r2SCAN+rVV10 gives a surface Hf atom (bonded to 4 F and 4 O; 2.2 Å below the adsorbate-free surface's top heavy atom) beside intact adsorbed MeSH on fluorinated monoclinic HfO2(-111), with 18.3 F per nm² (coverage 0.76 per nm²) (remark: the surface is metastable, as it has a lower form; a bond of the surface opens) a min. Hf-F bond distance of 1.90 Å, a longest Hf–F bond length of 2.23 Å, a min. Hf-O bond distance of 2.10 Å and a longest Hf–O bond length of 2.39 Å.